Crystal, Space group, Theory, CBM effective mass [mₑ]
tetragonal Be1 S4 Zn3, No. 121, TASK, 0.34
orthorhombic Br1 Cs2 H3 K2, No. 47, DFT-PBEsol, 0.80
cubic Ag1 Cl6 Cs2 Rh1, No. 225, TM, 0.46
Cs2Ag2HfSeS3, P1, DFT-r2SCAN, 0.37
rhombohedral Au3 Nb1 Se3 Te1, No. 160, DFT-r2SCAN, 0.26
monoclinic Lu1 O8 Sc1 Ta2, No. 3, DFT (LDA), 1.49
rhombohedral Ag1 Ca2 I6 Li1, No. 146, PBEsol+D3(BJ), 0.96
CsKSe6At2, R3, AK13, 0.81
tetragonal Ge2 Se8 Si1 Sn1, No. 81, DFT-HSE06, 0.51
trigonal Al1 P2 Y1, No. 156, rSCAN, 0.57
LiK2AlCl6, Fm-3m, DFT (LDA), 0.61
orthorhombic B2 N1 P1, No. 31, WC, 0.65